CdCl2-type cobalt chloride (space group R-3m), under uniaxial strain of +0.8% in the [11-20] direction
functional: rVV10
magnetic moment per atom: 1.0 μ_B/atom

GdZr2F11 (space group Ibam)
functional: PBE+U
magnetic moment per atom: 0.5 μ_B/atom